Calculated properties

PBEsol+DMFT at 600 K, paramagnetic run on Li5V3O8 (R-3m, no. 166), double counting: following, kelvin: 600 finished: band gap of the paramagnetic state from DMFT = 0.0 eV, maximum persistent local magnetic moment along one axis in the paramagnetic state (DMFT) = 0.9 Bohr magnetons, largest instantaneous local magnetic moment along one axis from DMFT = 1.69 Bohr magnetons
r2SCAN+rVV10 run on BaCdTe2 (I-42d, no. 122) finished: net spin moment = 0.00 μ_B/atom
DFT (r2SCAN) run on Li9Cr2N7 (R3, no. 146) finished: net spin moment = 0.00 μ_B/atom
DFT (r2SCAN) run on Sc2BC2 (I4/mmm, no. 139) finished: theoretical density = 3.49 g/cm³, ΔE vs. competing phases = -21 meV atom⁻¹, total density of states (TDOS) at EF = 0.35 per eV per atom